Task: estimate the DFT-r2SCAN result for the 119Sn Mössbauer effect in Ag$_6$Sn (R-3m).
Answer: isomer shift against CaSnO3 or SnO2 (Sn) 2.06 mm/s

Q: What does DFT-r2SCAN give for the 119Sn Mössbauer effect in Nb$_3$Ru$_4$Sn (Pmma)?
A: The isomer shift against CaSnO3 or SnO2 (Sn) is 1.26 mm/s, the quadrupole splitting (Sn) is 0.26 mm/s, the field gradient Vzz (Sn) is -2.79 ×10²¹ V/m² and the field gradient's asymmetry (Sn) is 0.85.

Q: What does DFT-r2SCAN give for the 119Sn Mössbauer effect in Ni$_5$SnB (P4/mmm)?
A: The isomer shift against CaSnO3 or SnO2 (Sn) is 1.31 mm/s, the quadrupole splitting (Sn) is -0.04 mm/s, the field gradient Vzz (Sn) is 0.48 ×10²¹ V/m² and the field gradient's asymmetry (Sn) is 0.00.

Task: estimate the r2SCAN+rVV10 result for the 119Sn Mössbauer effect in K$_3$Mn$_2$SnBr$_9$ (P-3m1).
Answer: isomer shift against CaSnO3 or SnO2 (Sn) 4.16 mm/s, quadrupole splitting (Sn) 0.13 mm/s, field gradient Vzz (Sn) -1.57 ×10²¹ V/m² and field gradient's asymmetry (Sn) 0.00